At the DFT-r2SCAN level, Sc on Al's site next to interstitial N in wurtzite AlN in P63mc (charge -3, Cs symmetry, local vibrational mode: the 2nd highest of 3, mostly of atoms other than the defect's N) shows a share of the mode's kinetic energy (on an N 2.32 Å from the defect's N) of 0.72, a share of the mode's kinetic energy (on a nearby Al) of 0.13, a share of the mode's kinetic energy (on the defect's N) of 0.08 and a share of the mode's kinetic energy (on an N 2.33 Å from the defect's N) of 0.04.